Simulation summary

Task: estimate the PBEsol result for orthorhombic Hf2SrBaO6 in Imm2 (under an applied pressure of 20 GPa).
Answer: average electron effective mass 0.59 m0

Task: estimate the PBE result for a free-standing 2D crystal of GaIn3Se3S (biaxially strained in plane by +2.4%).
Answer: average electron effective mass 0.18 m0

Task: estimate the AM05 result for rhombohedral Al2ScGaO6 in R3 ((0001) biaxial strain, ε = -2.25%).
Answer: average electron effective mass 0.48 m0

Q: What does rSCAN give for monoclinic GaAlSc2O6 in Cm ((010) biaxial strain, ε = -2.4%)?
A: The average electron effective mass is 0.59 m0.